First-principles data

langasite-type Ca3Al3NbSi2O14, calcium vacancy diffusion, ion charge: 2, path: the easiest that leads in all three directions
functional: r²SCAN on a learned potential's paths
E_m (3D): 2.50 eV

Bi2Pt2O7 (space group Fd-3m), Pt on Bi's site, in equilibrium with the phases into which the crystal would decompose
functional: r²SCAN with HSE06 band edges
defect formation energy E^f for a mid-gap Fermi level: 1.40 eV

tetragonal CaZrV2O8 (space group I-4m2), F_{O} defect, Wyckoff position 8i (0.32, 0, 0.06)
functional: r²SCAN with HSE06 band edges
remark: further charges may be stable
number of singly occupied orbitals in the +1 charge state: 0.00
number of singly occupied orbitals in the 0 charge state: 1

Bi2Si3O9 (space group P63/m), Bi vacancy
functional: r²SCAN with HSE06 band edges
remark: further charges may be stable
(+1/-1) level relative to the valence band maximum: 0.60 eV
(+1/-1) level's depth below the conduction band minimum: 4.49 eV
(-2/-3) level relative to the valence band maximum: 2.24 eV
(-2/-3) level's depth below the conduction band minimum: 2.85 eV